We ran r²SCAN on a free-standing 1.35 nm diameter [010] nanowire of PtSi (Pnma) (34 atoms per repeat, as Pt17Si17, 300 K, current along the wire, by projection on atomic spheres) and found that its G_undercoordinated/G_total (ballistic) is 68.0 %.